Calculated properties

With AM05, we obtain for KYbSiS4 (P21) a spin moment of Yb of 0.55 μB.
With r2SCAN meta-GGA, we obtain for zircon-type YbVO4 a spin moment of Yb of 0.96 μB.
Calculations on rhombohedral NaYbS2 (R-3m) with HSE06+D3 yield a spin moment of Yb of 0.97 μB.
With r2SCAN+D3, we obtain for cubic double perovskite Ba2YbTaO6 a spin moment of Yb of 0.94 μB.